Within LAK, TiV2Ir in P42/mmc is found to have a cell volume per atom of 14.5 Å3/atom.